{"formula": "clean W(110)", "case": "I atom (in I3Ti; bonded to Ti, and to 3 W of the surface; one of 2 alike) of reacted TiI4 (split into I3Ti (on W) and I (on W)), at a coverage of 0.88/nm²", "xc": "PBEsol ΔSCF on r²SCAN+rVV10 geometries", "remark": "its lab check passed, but had no case like this; other products may be lower", "core-level I 3d5/2 binding energy (from the Fermi level, calibrated to one measured line) [eV]": 620.47}
{"formula": "clean Ir(111)", "case": "I atom (bonded to Ti, and to Ir of the surface) of intact adsorbed TiI4, at a coverage of 0.98/nm²", "xc": "r²SCAN ΔSCF on r²SCAN+rVV10 geometries", "remark": "its lab check passed, but had no case like this; partly dissociated, with a bond stretched by over 18%; at best metastable, as a reacted form is lower", "core-level I 3d5/2 binding energy (from the Fermi level, calibrated to one measured line) [eV]": 619.45}
{"formula": "bare Rh(111)", "case": "I atom (bonded to 3 Rh of the surface) of reacted HI (split into I (on Rh) and H (on Rh)), coverage 1.01 per nm²", "xc": "PBEsol ΔSCF on r²SCAN+rVV10 geometries", "remark": "its lab check passed, but had no case like this; other products may be lower", "core-level I 3d5/2 binding energy (from the Fermi level, calibrated to one measured line) [eV]": 619.79}
{"formula": "hydroxylated m-ZrO₂(1̄11) at a bridging OH coverage of 4.5 nm⁻²", "case": "I atom (bonded to Zr of the surface; accepting 2 H bonds from O) of reacted HI (split into I (on Zr) and H (on O)), at a coverage of 0.75/nm²", "xc": "r²SCAN ΔSCF on r²SCAN+rVV10 geometries", "remark": "its lab check passed, but had no case like this; other products may be lower", "core-level I 3d5/2 binding energy (from the vacuum level of the adsorbate-free surface, calibrated to one measured line) [eV]": 623.70}
{"formula": "Cl/Si₀.₅Ge₀.₅(100)-(2×1) with two Cl per dimer, one on each atom", "case": "I atom (bonded to Ge of the surface) of reacted SiH2I2 (split into ClH2ISi (with Cl from the slab, with no bond to the surface) and I (on Ge)), at a coverage of 0.82/nm²", "xc": "r²SCAN ΔSCF on r²SCAN+rVV10 geometries", "remark": "its lab check passed, but had no case like this; one random arrangement of the alloy; other products may be lower", "core-level I 3d5/2 binding energy (from the vacuum level of the adsorbate-free surface, calibrated to one measured line) [eV]": 624.96}
{"formula": "bare cubic TaN(100), distorted", "case": "I atom (bonded to Ta of the surface; one of 2 alike) of reacted SiI4 (split into I2Si (on Ta) and 2 × I (on Ta)), coverage 0.65 per nm²", "xc": "PBEsol ΔSCF on r²SCAN+rVV10 geometries", "remark": "its lab check passed, but had no case like this; the thin slab distorts; the surface is metastable, as it has a lower form; the slab is probably too thin, so it may be 0.4 eV off; other products may be lower", "core-level I 3d5/2 binding energy (from the Fermi level, calibrated to one measured line) [eV]": 619.32}
{"formula": "Si(100)-2×1 surface saturated with H–Si–Si–NH₂ dimers, all oriented the same way within a row", "case": "I atom (no bond to the surface; accepting 2 H bonds from N) of reacted SiH2I2 (split into H2ISi (on N) and I (with no bond to the surface)), at a coverage of 0.85/nm²", "xc": "PBEsol ΔSCF on r²SCAN+rVV10 geometries", "remark": "its lab check passed, but had no case like this; other products may be lower", "core-level I 3d5/2 binding energy (from the vacuum level of the adsorbate-free surface, calibrated to one measured line) [eV]": 622.51}
{"formula": "clean Cu(111)", "case": "I atom (bonded to C, and to 3 Cu of the surface) of intact adsorbed CF3I, at a coverage of 1.14/nm²", "xc": "PBEsol ΔSCF on r²SCAN+rVV10 geometries", "remark": "its lab check passed, but had no case like this", "core-level I 3d5/2 binding energy (from the Fermi level, calibrated to one measured line) [eV]": 620.19}
{"formula": "(0001)-oriented wurtzite-phase ZnO, surface-hydroxylated to 5.6 bridging OH groups/nm²", "case": "I atom (in I3Sn; bonded to Sn, and to Zn of the surface; one of 2 alike) of the adsorbed product of the step O-H* + SnI4 → O-SnI3* + HI, at a coverage of 0.92/nm²", "xc": "r²SCAN ΔSCF on r²SCAN+rVV10 geometries", "remark": "its lab check passed, but had no case like this; the slab has an unscreened polarization field; the slab's own field lowers the top's lines by roughly 0.2 eV against the substrate's; the product may have lower forms", "core-level I 3d5/2 binding energy (from the vacuum level of the adsorbate-free surface, calibrated to one measured line) [eV]": 622.98}